DFT results

Formula & System & Theory & Remark & k$_{B}$ T² d ln k$_{des}$/dT for the gaseous product at 250 °C [eV] & log10(k$_{des}$/s⁻¹) of the gaseous product at 250 °C \\
\hline
a-SiO$_{2}$ (4.1 OH/nm²) & reaction C4H11O3Si* + H* → Si(nBu)(OH)3 at a full inhibitor layer of butyltrihydroxysilane (bound by Si(nBu)(OH)3 + H* → SiC4H11O2* + H2O; 2.8 per nm²), 1.45 nm² of surface per supercell & transition-state theory on ωB97M-V//r2SCAN+rVV10 & r2SCAN+rVV10 missed its lab check on layers' densities and losses; one patch of a glass that a learned potential made; the slab has a lower form & 1.31 & 6.7 \\